First-principles data

Calculations on the reaction ZnCl(NSi2H6)(g) + e⁻ → Zn(NSi2H6)(g) + Cl⁻(g) with PBE0-D3(BJ)//ωB97X-D3(BJ) (remark: not checked against measurements) yield a thermodynamic energy threshold E_thr at 0 K of 0.94 eV.
Calculations on the ionizing electron–TiCl(NH3) collision producing TiCl + NH3⁺ + 2e in the gas phase with CCSD(T)//ωB97X-D3(BJ) (remark: not checked against measurements; a ground state's spin is unsure) yield a thermodynamic energy threshold E_thr at 0 K of 11.22 eV.
With ωB97M-V//ωB97X-D3(BJ), we obtain for the gas-phase dissociative electron attachment e⁻ + B(OMe)2 → B(OMe) + OCH3⁻ (remark: not checked against measurements) a thermodynamic energy threshold E_thr at 0 K of 1.98 eV.
With CCSD(T)//ωB97X-D3(BJ), we obtain for the gas-phase ion-pair formation e⁻ + HfCl2Br → HfClBr⁺ + Cl⁻ + e⁻ (remark: not checked against measurements) a thermodynamic energy threshold E_thr at 0 K of 9.14 eV.